{"formula": "amorphous InGaZnO4", "case": "O atom (bonded to 2 In and 1 Ga; to 3 In and 1 Ga without the defect; 2.36 Å from the defect) at an O vacancy holding one H (charge +1; as H on metal; the missing O was bonded to 3 In and 1 Ga; nearest metals In at 1.9 Å, In at 2.1 Å, Ga at 2.4 Å, In at 2.4 Å and Ga at 3.3 Å)", "xc": "LAK on r2SCAN geometries", "remark": "such values missed their lab check; a learned potential made the glass; includes a lasting rearrangement of the glass", "oxygen-17 quadrupolar coupling C_Q [MHz]": 5.65}